## MnFeAl2 [Pmmm]
DFT-r2SCAN results
average interband ε₂ between 800 and 2500 nm: 28

## TiNiB3 [Cmcm]
DFT-r2SCAN results
bulk modulus: 260 GPa

## tetragonal ScIrPtIn [I-4m2]
DFT-r2SCAN results
absorption cross section per unit volume of a small sphere in water from 400 to 700 nm: 16 μm²/μm³
absorption cross section per unit volume of a small sphere in water from 700 to 1350 nm: 3.7 μm²/μm³

## orthorhombic LiLa4AlO8 [Cmmm]
DFT-r2SCAN results
electron effective mass me* along the a direction: 0.50 m_e
c-axis electron effective mass: 0.50 m_e
electron effective mass along the b axis: 0.78 m_e